First-principles data

vdW-DF2 predicts that Ti<sub>4</sub>Ni<sub>7</sub>AgAl<sub>4</sub> (P-43m) (remark: doubtful) has an energy of mixing from TiAg2Al and TiNi2Al in the Fm-3m structure of 30.34 meV/atom.

r2SCAN+D3(BJ) gives an I<sub>Br</sub> center (site 1 of 3) in C<sub>6</sub>NH<sub>6</sub>Br<sub>3</sub> (P2<sub>1</sub>/m) (1 out of 6) a lattice constant a of 8.420 Å, a lattice constant b of 6.528 Å, a lattice constant c of 8.507 Å, a mean distance from the doped site to its nearest neighbour of 2.100 Å and a change in volume per atom of 2.191 %.

r2SCAN meta-GGA gives a Ga<sub>Al</sub> center in Y<sub>4</sub>AlS<sub>3</sub> (Cmmm) (1 out of 4) a density of states within about 0.4 eV of the Fermi level of 0.338 states/eV per atom.

r2SCAN meta-GGA predicts that a neutral V<sub>Zr</sub> center in ZrMnPt<sub>2</sub> (P4/mmm) (supercell size: 32 atoms) has a density of states within about 0.4 eV of the Fermi level of 0.482 states/eV per atom, a spin polarisation near the Fermi level of -65.30 %, a net spin moment of the cell of 27.57 μB and a largest spin moment on one atom of 3.942 μB.

GGA-PBEsol predicts that a Mo<sub>Co</sub> center in MnCoGe (P6<sub>3</sub>/mmc) (1 out of 12) has a lattice constant a of 4.058 Å, a lattice constant c of 5.019 Å, a mean distance from the doped site to its 11 nearest neighbours of 2.603 Å and a change in volume per atom of 1.777 %.

r2SCAN meta-GGA predicts that Sc<sub>6</sub>Sn<sub>2</sub>O(0001) surface (P-3m1) (15.3 Å slab) has a mean distance to the nearest neighbour of 2.426 Å, a distance between the film's outermost nuclei of 13.01 Å and a shortest distance between two atoms of 2.208 Å.

r2SCAN+rVV10 gives La6RhCo2 (P-31m) a volume of 32 Å³/atom.

PBEsol+DMFT gives a (11-20) film of VTlF2 (about 10 Å thick (on the ordered crystal's own axes)) a calculated band gap of 0.0 eV.